DFT (PBEsol) run on Ge1 P1 Rb1 (space group R3m, No. 160) finished: incompressibility = 38 GPa
DFT (PBEsol) run on Ag1 O1 Y1 (space group P4/nmm, No. 129) finished: incompressibility = 79 GPa
PET-OMat-S (machine-learned potential) run on ordered In0.4Al0.6As0.6Sb0.4 (space group Imm2, No. 44) finished: incompressibility = 52 GPa
hybrid DFT (HSE06) run on Ge1 In2 Ni3 (space group P6/mmm, No. 191) finished: incompressibility = 124 GPa
DFT (PBEsol) run on sodium zinc antimonide (space group P63/mmc, No. 194) finished: incompressibility = 31 GPa
DFT (LDA) run on Ca1 La1 Pb6 (space group Fm-3m, No. 225) finished: incompressibility = 55 GPa
hybrid DFT (HSE06) run on Zr4InAl (space group P-6m2) finished: incompressibility = 107 GPa
DFT (PBEsol) run on BaAgZn2 (space group R3m) finished: incompressibility = 43 GPa